Computed values

amorphous-phase InGaZnO4, O atom (neighbours Zn at 1.96 Å (which has 3 O), In at 2.02 Å (5 O), In at 2.18 Å (6 O); 3.08 Å from the defect) at an O vacancy holding one H (charge +1; as H on metal; the missing O was bonded to 1 In and 3 Zn; nearest metals Zn at 1.9 Å, Zn at 2.0 Å, In at 2.0 Å, Zn at 2.8 Å and Zn at 3.3 Å); r2SCAN ΔSCF (remark: not checked against measurements; a learned potential made the glass; includes a lasting rearrangement of the glass; without the cell's charged background, about 0.2 eV higher per unit of positive charge); O 1s XPS binding energy shift vs. the mean over O atoms in the defect-free film: -0.34 eV